An O atom (bonded to 1 In, 2 Ga and 1 Zn; to 1 In and 2 Ga without the defect; 3.12 Å from the defect) at interstitial H (charge +1; as a hydroxyl; nearest metals Zn at 2.6 Å, In at 2.7 Å, In at 2.8 Å, Ga at 3.2 Å and Ga at 3.2 Å) in low-density a-InGaZnO4 (ρ = 5.53 g/cm³) was studied in HSE06 on r²SCAN geometries (remark: such values missed their lab check; a learned potential made the glass; includes a lasting rearrangement of the glass), where its ¹⁷O C_Q equals 4.71 MHz.